Computed values

cubic diamond (C), oxygen-vacancy complex, in its lowest form at each charge by HSE06 (remark: the spin is unsure) => algebraically smallest eigenvalue of Pij, the elastic dipole tensor, in the -1 charge state with EF at the valence-band edge (positive if the crystal expands) -5.5 eV, elastic dipole P_mid (intermediate eigenvalue, positive for outward expansion of the crystal), charge -1, EF = VBM 5.8 eV, largest elastic dipole eigenvalue at charge -1, Fermi energy at the valence-band maximum (positive if the lattice expands) 19.6 eV
gas-phase ligand exchange Rh(EtCp)(chd) + AlH3 → RhH(chd) + AlH2(EtCp), chd: 1,3-cyclohexadiene by ωB97M-V//ωB97X-D3(BJ) => Eckart tunneling correction factor for the highest transition state at 100 °C 1, Eckart tunneling correction factor for the highest transition state at 200 °C 1, Eckart tunneling correction factor for the highest transition state at 300 °C 1, Eckart tunneling correction factor for the highest transition state at 400 °C 1
MoO2F2* → MoO2F* + F* on Mo(110) precovered with 10.7 O/nm², 1.12 nm² cell by harmonic transition-state theory on r2SCAN+rVV10//rev-vdW-DF2 (remark: the same calculation in rev-vdW-DF2 missed its lab check on clean surfaces' barriers; the layer has a lower arrangement that the search missed; the layer rearranges into a higher form than its reference, and a lower one may exist) => log10 of the probability of reaction per impinging gas molecule at 300 °C, provided the layer does not block it 0.0
interstitial F in the subsurface of Al-terminated NiAl(100), the most weakly bound atom of an adsorbed layer of 4.5 F atoms/nm² (3 per cell), with the others left on the surface, most stable site up to 2.15 Å deep by BEEF-vdW on rescaled rev-vdW-DF2 geometries (remark: the same calculation in rev-vdW-DF2 missed its lab check on pure metals; metastable, as a structure with another adatom moved lies lower; reference state: metastable, as a structure with another adatom moved lies lower) => ΔE relative to on-surface F 3.84 eV
α-Al2O3 in R-3c, Cl on O's site next to N on O's site, charge +1, spin 1/2, about C1 symmetry, nucleus: N with 4 Al at 1.91 to 2.02 Å, part of the defect and with the most spin by HSE06 => spin-up minus spin-down p occupation in the atom's PAW sphere 0.529 electrons
h-BN, magnesium substituting for boron, at the measured lattice, charge +1, spin 1, about C3v symmetry by HSE06 => net spin magnetization summed over all B sites 0.05 electrons, net spin magnetization summed over all Mg sites 0.00 electrons, net spin magnetization summed over all N sites 1.95 electrons
N2H4* dissociation to NH2NH* + H* on CH2CHCH2/Ir(211) with 1.8 CH2CHCH2 species/nm², 1.09 nm² cell by RPBE//rev-vdW-DF2 (remark: any barrier to entering the layer is left out) => energy of the activated complex relative to the reactant in the gas phase 0.02 eV
InAlP2 (P-4m2) with Cd on 6.25% of the Al sites (6.8×10²⁰ cm⁻³), ordered alloy, periodic array of neutral dopants, at the undoped r2SCAN lattice, no spin-orbit coupling by LAK on r2SCAN geometries (remark: not checked against measurements) => height of the conduction valley at 0.21 of the Γ-to-Z distance above the conduction band minimum in the pristine host 0.137 eV, doping-induced change in the energy of the electron valley at 0.21 along the Γ→Z line above the conduction band edge -0.013 eV, energy of the R conduction valley above the CBM, undoped host 0.323 eV, change upon doping in the energy offset of the R conduction valley from the CBM -0.029 eV
bare Pd(111), ordered monolayer of the thiol C8H18S (R-SH → RS* + ½ H2, R = octyl), 5.09 molecules per nm², 1 per cell by optB88-vdW on rev-vdW-DF2 geometries (remark: not checked against measurements; r2SCAN+rVV10's magnetism here may be an artefact) => energy of reaction per attached molecule starting from the unfunctionalised substrate and the gas (negative if downhill) -2.22 eV
4H-SiC, complex of sulfur substituting for carbon and scandium substituting for silicon, 4H polytype, charge +1, on the C site with 4 Si at 1.89 Å and the Si site with 4 C at 1.88 to 1.89 Å, atom: C with 3 Si at 1.82 to 1.85 Å and 1 Sc at 2.07 Å, 2.1 Å from the defect by r²SCAN => C Bader charge q (ground state) -2.61 e, shift in the QTAIM atomic charge of C from its value in the defect-free crystal 0.12 e
initially clean rutile SnO2(110) with 0.8 adsorbed HF molecules per nm², 1.29 nm² cell by r2SCAN+rVV10 (remark: sensitive to the slab's thickness) => pre-modification mean Bader charge of surface Sn that becomes bonded to 1 added F 2.53 e, mean net atomic charge (Bader) after modification, surface Sn with 1 added F neighbours 2.64 e, dbb(Sn–O), mean over intact back bonds, before modification, surface Sn bonded to 1 added F 2.035 Å, average length of the unbroken Sn–O back bonds after surface modification, for surface Sn atoms with 1 added F attached 2.081 Å
amorphous In-Zn oxide (In:Zn = 1:3), In atom (bonded to 6 O; to 5 O without the defect; 3.53 Å from the defect) at an O vacancy (charge 0; the missing O was bonded to 3 In and 1 Zn; nearest metals In at 1.8 Å, In at 2.0 Å, Zn at 2.5 Å, In at 2.7 Å and In at 3.5 Å) by r²SCAN (remark: not checked against measurements; a learned potential made the glass; it may ionize in a larger cell; with the core hole its sign may differ) => initial-state indium 1s core-electron binding energy minus its mean value in the film without defects -0.10 eV, In 1s binding energy shift in the initial-state approximation, relative to the same atom without the defect 0.01 eV
(111) face of bare platinum, ordered monolayer of the phosphonic acid C11H25O4P (R-PO(OH)2 → RPO3H* + ½ H2, R = 11-hydroxyundecyl), 3.75 molecules per nm², 1 per cell by BEEF-vdW on rev-vdW-DF2 geometries (remark: not checked against measurements) => energy of reaction per attached molecule starting from the unfunctionalised substrate and the gas (negative if downhill) -1.07 eV, work function Φ of the uncoated substrate 5.92 eV
W in Im-3m, #229, randomly placed Zn atoms on W sites, 12.0 per 100 lattice sites by PBEsol => root mean square deviation (RMSD) of atomic positions from the lattice sites 0.04 Å, peak principal strain w.r.t. the perfect crystal of equal volume, any cell, error up to 2 percentage points 0.2 %
amorphous In-Zn-O with In:Zn = 1:5, O atom (bonded to 4 Zn; 2.90 Å from the defect) at interstitial H (charge -1; as H on metal; nearest metals Zn at 1.6 Å, Zn at 1.9 Å, Zn at 2.1 Å, Zn at 3.0 Å and Zn at 3.1 Å) by HSE06 on r2SCAN geometries (remark: such values missed their lab check; a learned potential made the glass; usually not the lowest form at this charge) => ¹⁷O quadrupolar coupling constant C_Q -1.92 MHz
reaction HI* → H* + I* on Ru(0001) precovered with 1.3 PhEt per nm², 1.59 nm² cell, PhEt: ethylbenzene by harmonic transition-state theory on optB88-vdW//rev-vdW-DF2 (remark: the same calculation in rev-vdW-DF2 missed its lab check on clean surfaces' barriers) => log10(k1/s⁻¹), forward step, T = 200 °C 11.0, log10(k1/s⁻¹), forward step, T = 300 °C 11.3, log10(k1/s⁻¹), forward step, T = 400 °C 11.5, log10 of the reverse rate constant in s⁻¹ at 300 °C, per site at unit coverages -6.9
RhSi in Pnma, #62, free-standing 1.91 nm thick (001) film, 24 atomic layers, both faces Si-terminated and cut 0.93 Å above the next Rh layer, 300 K, current along [100] by PBEsol + non-self-consistent spin-orbit coupling on rescaled r2SCAN geometries (remark: not checked against measurements) => width-normalised Sharvin conductance GSh/W 2.68 G₀/nm, area-normalized ballistic conductance 0.109 ×10¹⁵ S/m², ballistic conductance per unit area normalised by its bulk value 0.924, bulk-normalized conductivity (CRTA, same τ as bulk) 0.819
cubic Y2O3 in Ia-3, #206, complex of hafnium substituting for yttrium and a native oxygen interstitial, charge 0, spin 1/2, on the Y site with 6 O at a mean 2.28 Å, about C1 symmetry, nucleus: O with 1 O at 2.16 Å, 1 Hf at 2.18 Å and 3 Y at 2.27 to 2.49 Å, 2.16 Å from the atom with the most spin by DD-PBE0 on HSE06 geometries (remark: this charge is never the stable one) => isotropic hyperfine interaction with the oxygen-17 nucleus -72.6 MHz, anisotropic part b of the ¹⁷O hyperfine interaction (A∥ = a_iso + 2b) -55.9 MHz, ¹⁷O CQ -4.99 MHz, Voronoi atomic spin population ρ 0.344 electrons
Y-doped rutile TiO2 with 2 Y replacing Ti and 1 O vacancy per 8 formula units, lowest arrangement found, (110) film clamped to the lattice of RuO2, space group Cm, the ideal rutile cell's axes a ≤ b by r2SCAN+rVV10 (remark: not checked against measurements; the rutile cell may be better seen as another phase, as it has trigonal-prismatic sites; the rutile cell is partly reconstructed; for one orientation of the dopants) => cell volume per formula unit 34.21 Å3, largest cell-angle deviation Δθ_max from 90° 11.9 deg
zinc-blende GaP in F-43m, Re on Ga's site, net spin 1 μB at charge +1 and 0 μB at charge 0 by r²SCAN (remark: such barriers missed their lab check, and real ones can be far lower) => non-radiative hole-capture barrier by Marcus theory, starting from charge state 0 0.03 eV
clean (0001) surface of cobalt, F atom (in F4W; bonded to W; one of 2 alike) of the adsorbed product of the step WF5* → WF4* + F* (earlier: WF6 dissociates at its bond to F), coverage 1.19 per nm² by r2SCAN ΔSCF on r2SCAN+rVV10 geometries (remark: its lab check passed, but had no case like this; the product may have lower forms) => EB(F 1s) (EF = 0, calibrated to one experimental line) 684.53 eV
organosilicate glass (SiCOH) with CH3/Si = 1/3 (Si30C10O55H30 model), reaction Si-O + CH3OH → Si-OCH3 + H-O of one molecule with one Si-O bond, at one 1.62 Å bond picked for a low transition state, with the attacked Si bonded to 4 O, and the leaving O to 2 Si at an angle of 122° to the bond by r2SCAN+rVV10 (remark: barely checked against measurements; the glass is a bond-switching model; probably about 0.2 eV too low, to judge by coupled cluster on molecules; a higher saddle may lie on the way) => ΔE‡ (relative to the separated gas molecule and glass) 0.41 eV, activation energy Ea from the lowest-energy pre-reaction state at the bond 1.00 eV
Si-N bond cleavage in Si(NH2)(OH)2-NHSiH3 (silicon nitride cluster model) by HO2⁻ in water, O-O bond of HO2⁻ retained, 3 further explicit waters, etchant at 1 mol/L, associative path by ωB97M-V/C-PCM//B3LYP-D4 (remark: this method missed its lab check; the change with temperature is unreliable; a deeper minimum may come first, from which it would be higher; ωB97M-V's Si-N barriers are far below those from measured etch rates) => common logarithm of the transition-state theory (TST) rate per bond per second in 1 molar etchant at 80 °C 5.4
wurtzite AlN in P63mc, Zn on Al's site next to interstitial H, net spin 0 μB at charge 0 and 1 μB at charge -1, in a metastable form at charge 0 by HSE06 (remark: one charge is never the lowest (negative U); one vibration describes it poorly; from an extrapolated curve; such barriers missed their lab check, and real ones can be far lower) => ΔEb for electron capture, q = 0 (classical, from potential energy curves along the configuration coordinate) 0.94 eV, nonradiative electron capture barrier in the Marcus approximation, charge state 0 before capture 0.78 eV